Calculated properties

| Crystal | Case | Functional | Remark | Result |
|---|---|---|---|---|
| H_O in low-density a-InGaZnO4 (5.24 g/cm³) | EF = EC, with ½O2 and ½H2 as reference states | DFT (r2SCAN) | a learned potential made the glass; not checked against measurements; some of its traps are shallow in r2SCAN, and may ionise in a larger cell | standard deviation over sites of the formation energy (charge -1) 0.47 eV |
| α-quartz SiO2 | F_O–V_O pair, global-minimum configuration found for each charge state | hybrid DFT (HSE06) | not checked against measurements | change in formation energy at a hydrostatic volume change of -1.5% (charge -1, Fermi level at the valence band top) -53 meV; change in formation energy at a hydrostatic volume change of +1.5% (charge -1, Fermi level at the valence band top) 64 meV; change in formation energy at -2% biaxial strain in the (001) plane (charge -1, Fermi level at the valence band top) -84 meV; change in formation energy at +2% biaxial strain in the (001) plane (charge -1, Fermi level at the valence band top) 182 meV; change in formation energy at -1% strain under uniaxial stress along [100] in the most favourable orientation (charge -1, Fermi level at the valence band top) -53 meV; change in formation energy at +1% strain under uniaxial stress along [100] in the most favourable orientation (charge -1, Fermi level at the valence band top) 1 meV |